ordered Hg0.2Zn0.8Te [#160] (-1% uniaxial strain along [0001]) was studied in PET-MAD-S 1.6 (machine-learned potential), where its volume equals 30 Å³ per atom.

Within DFT-PBEsol, MgCoIrSn [#216] (-3% biaxial strain in the (110) plane) is found to have a volume of 14 Å³ per atom.